First-principles data

Crystal & Symmetry & Case & Functional & Result \\
\hline
infinite-layer SrCuO2 & - & Ga_Cu defect, 1 out of 8 & vdW-DF-cx & density of states N(E) averaged over approximately EF ± 0.4 eV 0.160 states/eV per atom \\
CsZnInP2 & C2/m & (010) surface, 8.3 Å film & HISS & EA 2.70 eV \\